When Na2CoSnO4 (space group C2/m) (+2% equibiaxial strain in (001)) is calculated with DFT (PBE), the computed VBM–CBM gap is 0.27 eV.
We ran DFT (PBE) on Mn2HgSn2 (space group Cmce) and found that its maximum local spin moment is 3.310 μB.
We ran PET-OMat-S (machine-learned potential) on MgBi2TiO6 (space group R3) (-1.6% equibiaxial strain in (0001)) and found that its atomic volume is 12.7 Å³/atom.
When Fe8PtNi3 (space group P-3m1) (uniaxially strained by -0.75% along [0001]) is calculated with EAM (force field), the atomic volume is 11.6 Å³/atom.
We ran DFT (PBEsol) on Nb4AsP3 (space group Pmm2) (-2% biaxial strain in the (001) plane) and found that its atomic volume is 15.6 Å³/atom.
We ran CHGNet 0.3.0 (machine-learned potential) on CdZnSe2 (space group P-4m2) and found that its energy relative to the R3m phase is -6.37 meV atom⁻¹.
We ran PBE+D3(BJ) on W2Mo2S5Te3 (space group Cm) (+1.5% (010) biaxial strain, out-of-plane dimension fixed) and found that its ⟨dNN⟩ is 2.487 Å, its d_min(Mo–first shell) is 2.407 Å and its longest center-to-vertex distance in the Mo coordination polyhedron is 2.734 Å.
We ran DFT (PBEsol) on B2 YMg and found that its ρ is 3.547 g/cm^3, its ⟨dNN⟩ is 3.253 Å, its unit-cell parameter a is 3.756 Å and its mean distance between the magnesium site and the 8 closest atoms is 3.253 Å. In the lab, it shows a = 3.76 Å (CsCl type).
When MgBi (space group P-6m2) (-2% equibiaxial strain in (0001)) is calculated with DFT (PBEsol), the atomic volume is 26.2 Å³/atom.
When Zr3S5Se (space group P3m1) is calculated with PET-OMAD-S+D3(BJ) (machine-learned potential), the C44 is 20.17 GPa and the Poisson's ratio νH in the Hill approximation is 0.225.
When NaLaAg10 (space group P6/mmm) is calculated with PET-OMat-S (machine-learned potential), the formation energy is -0.10 eV atom⁻¹.
We ran r2SCAN meta-GGA on Au3Bi (space group Pmmn) and found that its formation energy is 0.04 eV atom⁻¹.
When wurtzite GaAs (+2.25% [11-20]/[1-100] shear strain) is calculated with r2SCAN meta-GGA, the strain-induced change in total energy is 1.690 meV atom⁻¹ and the shear stress component is 1.071 GPa.
We ran revPBE on Ru (space group Im-3m) and found that its D(E) averaged from about 0.2 eV below to about 0.2 eV above EF is 2.064 states/eV per atom and its ⟨vF⟩ is 3.556 10⁵ m/s.
When ZnCl2 (space group R-3m) is calculated with rev-vdW-DF2, the electron band mass is 0.36 mₑ.
When TiNbCSi (space group R3m) (external pressure of 6 GPa) is calculated with PW91, the atomic volume is 13.3 Å³/atom.
We ran r2SCAN meta-GGA on Co2Ni2SiGe (space group P-6m2) (external pressure of 8 GPa) and found that its atomic volume is 10.6 Å³/atom.
We ran PW91 on Ti2N2O (space group Cmc21) (remark: without LO-TO splitting) and found that its ω_max(Γ) is 854 1/cm.
We ran PET-MAD-S 1.6 (machine-learned potential) on AlB4Sb5 (space group R3m) (remark: without LO-TO splitting) and found that its ω_max(Γ) is 589 1/cm.
When SiGe (space group Imm2) is calculated with Tersoff (force field), the atomic volume is 21.3 Å³/atom.
We ran r2SCAN meta-GGA on VWGe2Si2 (space group P4/mmm) and found that its unit-cell parameter a is 3.233 Å, its length of lattice vector c is 7.960 Å, its ρ is 8.708 g/cm^3, its ⟨dNN⟩ is 2.560 Å, its d_min(Ge–first shell) is 2.598 Å and its longest center-to-vertex distance in the Ge coordination polyhedron is 2.764 Å.
When Cs3La3Si2Br4 (space group Cc) is calculated with DFT (PBE), the ρ is 3.925 g/cm^3, the ⟨dNN⟩ is 3.150 Å, the unit-cell parameter a is 9.712 Å, the cell length b is 14.08 Å, the length of lattice vector c is 15.24 Å and the β (conventional cell) is 104.8 degrees.
We ran PET-OMat-S (machine-learned potential) on ZrNbNi2Si4 (space group Pmmm) and found that its atomic volume is 14.4 Å³/atom.
When Ta6CN2 (space group C2/m) (+1.2% biaxial strain in the (001) plane) is calculated with r2SCAN meta-GGA, the D(E) averaged from about 0.2 eV below to about 0.2 eV above EF is 0.408 states/eV per atom, the strain-induced change in total energy is 4.473 meV atom⁻¹ and the direction-averaged in-plane stress σip (positive for tension) is 4.594 GPa.